crystal; space group; system; functional; remark; result; lab value
V2WGe2Si4; C222; -; PBEsol+DMFT; -; "maximum dynamically screened moment of a d shell in the paramagnetic state 0.241 Bohr magnetons; largest instantaneous d-shell moment m_inst 1.851 Bohr magnetons; m*/m_band 1.216"; -
Y2ZnGeO6; R3, #146; -; GGA-PBEsol; -; compression modulus 129 GPa; -
Au2C (gold carbide); P63/mmc, #194; -; MS-B86bl; -; DOS within ~0.2 eV of EF 0.384 states/eV per atom; -
LuZrZn6; P-6m2; -; HISS+SOC; -; calculated energy band gap 0.0 eV; -
Au2Sb; P63/mmc; -; r²SCAN; -; product of resistivity and electron mean free path along the c direction 13.60 10⁻¹⁶ Ω m²; -
ZnS; I4/m; -; r²SCAN; -; ΔHf -0.9 eV atom⁻¹; ZnS (phase not stated): formation enthalpy -206 kJ/mol, or -1.07 eV/atom (298 K)
LaAg; Cmcm; -; GGA-PBEsol; -; "lowest optical phonon frequency at Γ (imaginary shown as negative) 60.90 1/cm; electron-phonon mass enhancement parameter λ 0.919; 300 K electron mean free path 2.360 nm"; -
La2CdCuSi2; P-6m2; -; GGA-PBEsol; doubtful; room-temperature resistivity 202 μΩ·cm; -
Cs2KNa3F6 (cesium potassium sodium fluoride); C2, #5; -; GGA-PBEsol; without LO-TO splitting; top zone-centre optical mode 334 1/cm; -
Ti3Mo2Al intermetallic; P4/mmm, #123; -; EAM (force field); doubtful: it relaxed to a cell whose proportions differ from the given one's by over 8%; atomic volume 17 Å^3/atom; -
InGaO3 II; -; +0.75% shear strain between [0001] and [11-20]; SCAN+rVV10; -; "E_strain -0.647 meV per atom; τ 0.645 GPa"; -
Hf3C; Immm; on the lattice of Ti3C; r²SCAN; -; calculated energy band gap 0.0 eV; -